When a pair made of a F dopant on an O site and a W dopant on a Hf site in ordered Hf₀.₅Zr₀.₅O₂ (No. 7) (ordered phase of the alloy, minimum-energy defect configuration at each q) is calculated with HSE06 (remark: the supercell may bias an open shell's anisotropy; not checked against measurements), the (+1/0) charge transition level above the VBM at -1.5% hydrostatic volume change is 4.557 eV, the (+1/0) charge transition level above the VBM at +1.5% hydrostatic volume change is 4.335 eV, the thermodynamic transition level ε(+1/0) relative to the valence band maximum under -2% biaxial strain in the (001) plane is 4.552 eV, the thermodynamic transition level ε(+1/0) relative to the valence band maximum under +2% biaxial strain in the (001) plane is 4.283 eV, the thermodynamic transition level ε(+1/0) relative to the valence band maximum, uniaxial stress along [100] giving -1% strain is 4.467 eV and the thermodynamic transition level ε(+1/0) relative to the valence band maximum, uniaxial stress along [100] giving +1% strain is 4.418 eV.
When a pair made of a Zn-on-Ga antisite defect and a Zn-on-Ga antisite defect in IGZO (InGaZnO₄) (No. 10) (cation-ordered supercell, global-minimum configuration found per charge state) is calculated with HSE06 (remark: the supercell may bias an open shell's anisotropy; its two charges lie on unlike sites or axes; not checked against measurements), the (0/-1) charge transition level above the VBM at -1.5% hydrostatic volume change is 0.728 eV, the (0/-1) charge transition level above the VBM at +1.5% hydrostatic volume change is 0.788 eV, the thermodynamic transition level ε(0/-1) relative to the valence band maximum under -2% biaxial strain in the (001) plane is 0.889 eV, the thermodynamic transition level ε(0/-1) relative to the valence band maximum under +2% biaxial strain in the (001) plane is 0.632 eV, the thermodynamic transition level ε(0/-1) relative to the valence band maximum, uniaxial stress along [100] giving -1% strain is 0.753 eV and the thermodynamic transition level ε(0/-1) relative to the valence band maximum, uniaxial stress along [100] giving +1% strain is 0.763 eV.
When Cr on Si's site in beta-Si3N4 (P63/m) (in its lowest form at each charge) is calculated with HSE06 (remark: the supercell may bias an open shell's anisotropy; not checked against measurements), the (0/-1) charge transition level above the VBM at -1.5% hydrostatic volume change is 2.644 eV, the (0/-1) charge transition level above the VBM at +1.5% hydrostatic volume change is 2.499 eV, the thermodynamic transition level ε(0/-1) relative to the valence band maximum under -2% biaxial strain in the (001) plane is 2.589 eV, the thermodynamic transition level ε(0/-1) relative to the valence band maximum under +2% biaxial strain in the (001) plane is 2.528 eV, the (0/-1) charge transition level above the VBM at -1% strain under uniaxial stress along [100], most favorable defect orientation is 2.568 eV and the (0/-1) charge transition level above the VBM at +1% strain under uniaxial stress along [100], most favorable defect orientation is 2.564 eV.
When substitutional Se in silicon (Si) (most stable configuration of each charge state) is calculated with HSE06, the (+1/0) charge transition level above the VBM at -1.5% hydrostatic volume change is 0.873 eV, the (+1/0) charge transition level above the VBM at +1.5% hydrostatic volume change is 0.896 eV, the thermodynamic transition level ε(+1/0) relative to the valence band maximum under -2% biaxial strain in the (001) plane is 0.743 eV, the thermodynamic transition level ε(+1/0) relative to the valence band maximum under +2% biaxial strain in the (001) plane is 0.706 eV, the thermodynamic transition level ε(+1/0) relative to the valence band maximum, uniaxial stress along [110] giving -1% strain is 0.802 eV and the thermodynamic transition level ε(+1/0) relative to the valence band maximum, uniaxial stress along [110] giving +1% strain is 0.844 eV.
We ran HSE06 on a pair made of the O self-interstitial and the O self-interstitial in monoclinic gallium oxide (most stable configuration of each charge state) (remark: not checked against measurements) and found that its (0/-2) charge transition level above the VBM at -1.5% hydrostatic volume change is 2.860 eV, its (0/-2) charge transition level above the VBM at +1.5% hydrostatic volume change is 2.917 eV, its thermodynamic transition level ε(0/-2) relative to the valence band maximum under -2% biaxial strain in the (001) plane is 3.010 eV, its thermodynamic transition level ε(0/-2) relative to the valence band maximum under +2% biaxial strain in the (001) plane is 2.690 eV, its thermodynamic transition level ε(0/-2) relative to the valence band maximum, uniaxial stress along [100] giving -1% strain is 2.914 eV and its thermodynamic transition level ε(0/-2) relative to the valence band maximum, uniaxial stress along [100] giving +1% strain is 2.868 eV.
When an interstitial H atom in α-quartz silica (No. 154) (most stable configuration of each charge state) is calculated with HSE06 (remark: not checked against measurements), the (+1/-1) charge transition level above the VBM at -1.5% hydrostatic volume change is 5.094 eV, the (+1/-1) charge transition level above the VBM at +1.5% hydrostatic volume change is 5.027 eV, the thermodynamic transition level ε(+1/-1) relative to the valence band maximum under -2% biaxial strain in the (001) plane is 5.138 eV, the (+1/-1) charge transition level above the VBM at -1% strain under uniaxial stress along [100], most favorable defect orientation is 5.073 eV and the (+1/-1) charge transition level above the VBM at +1% strain under uniaxial stress along [100], most favorable defect orientation is 5.012 eV.
When the Al self-interstitial in aluminum nitride (AlN) (most stable configuration of each charge state) is calculated with HSE06 (remark: not checked against measurements), the (+3/+1) charge transition level above the VBM at -1.5% hydrostatic volume change is 3.747 eV, the (+3/+1) charge transition level above the VBM at +1.5% hydrostatic volume change is 3.584 eV, the thermodynamic transition level ε(+3/+1) relative to the valence band maximum under -2% biaxial strain in the (001) plane is 3.689 eV, the thermodynamic transition level ε(+3/+1) relative to the valence band maximum under +2% biaxial strain in the (001) plane is 3.585 eV, the (+3/+1) charge transition level above the VBM at -1% strain under uniaxial stress along [100], most favorable defect orientation is 3.670 eV and the (+3/+1) charge transition level above the VBM at +1% strain under uniaxial stress along [100], most favorable defect orientation is 3.627 eV.
We ran HSE06 on a pair made of an Al dopant on a Zr site and a vacant O site in monoclinic zirconia (No. 14) (most stable configuration of each charge state) (remark: the supercell may bias an open shell's anisotropy; a doubtful electronic state; its two charges lie on unlike sites or axes; not checked against measurements) and found that its (0/-1) charge transition level above the VBM at -1.5% hydrostatic volume change is 4.536 eV, its (0/-1) charge transition level above the VBM at +1.5% hydrostatic volume change is 4.594 eV, its thermodynamic transition level ε(0/-1) relative to the valence band maximum under -2% biaxial strain in the (001) plane is 4.569 eV, its thermodynamic transition level ε(0/-1) relative to the valence band maximum under +2% biaxial strain in the (001) plane is 4.553 eV, its thermodynamic transition level ε(0/-1) relative to the valence band maximum, uniaxial stress along [100] giving -1% strain is 4.587 eV and its thermodynamic transition level ε(0/-1) relative to the valence band maximum, uniaxial stress along [100] giving +1% strain is 4.532 eV.